| Formula | Space group | Method | Result |
|---|---|---|---|
| Y3Ni2Ga9 | Immm | r²SCAN | average volume per atom 17.4 Å^3/atom |
| CaIr₂Ga₂ | P4/nmm | r²SCAN | optical dielectric constant (real part, 633 nm) -2.9; absorptive part ε2 of the complex permittivity for 633 nm light 23 |
| CsDyBeSe₃ | P2₁/m | r2SCAN+rVV10 | 5p-projected electron count per Cs site in the occupied bands 6.0; normalized first moment of the occupied Cs 5p projected density of states about the VBM -8.07 eV; 5d-projected electron count per Dy site in the occupied bands 1.8; 4p-projected electron count per Se site in the occupied bands 4.7; normalized first moment of the occupied Se 4p projected density of states about the VBM -1.83 eV |
| La2Al17 | R-3m | r²SCAN | ρλ along the worst axis 13.3 ×10⁻¹⁶ Ω m² |
| FrRb₂Ga₉ | I4̄m2 | r²SCAN | EFG tensor eigenvalue Vzz for Fr -15.3 ×10²¹ V/m²; electric field gradient asymmetry η at the francium nucleus 0.00; EFG tensor eigenvalue Vzz for Rb -4.15 ×10²¹ V/m²; electric field gradient asymmetry η at the rubidium nucleus 0.47; absolute value of the nuclear quadrupole coupling constant of rubidium 13.4 MHz; highest nuclear quadrupole resonance frequency of rubidium 6.95 MHz |
| Ca2Pt2InGe3 | Cm | r²SCAN | 5d-projected electron count per Pt site in the occupied bands 9.1; mean energy of the filled platinum 5d states measured from the Fermi level -3.86 eV; 5s-projected electron count per In site in the occupied bands 1.3; mean energy of the filled indium 5s states measured from the Fermi level -5.79 eV; 5p-projected electron count per In site in the occupied bands 2.3; mean energy of the filled indium 5p states measured from the Fermi level -3.33 eV |
| WAlGe | P3₂12 | r²SCAN | ρλ along the worst axis 23.9 ×10⁻¹⁶ Ω m² |
| Tl₃PaU₂Te₆ | C2/m | r2SCAN+rVV10 | unsigned on-site spin magnetic moment (Pa, w/ SOC) 1.26 Bohr magnetons; unsigned on-site spin magnetic moment (U, w/ SOC) 2.62 Bohr magnetons |